Simulation summary

Ru thermal ALD on Ru(0001) with Ru(CO)<sub>5</sub> as the precursor and O<sub>3</sub> as the co-reactant, doses: 10 Pa for 2 s then 100 Pa for 10 s, with 5 s purges by a mean-field microkinetic model on r2SCAN+rVV10//rev-vdW-DF2 (worse than guessing on published processes) (remark: this model missed its lab check; the model has no sink for the precursor's carbon, so any that stays limits growth; unlimited, CVD-like growth from an endless supply of gas) → net Ru gain per ALD cycle at a substrate temperature of 200 °C 100 atoms/nm²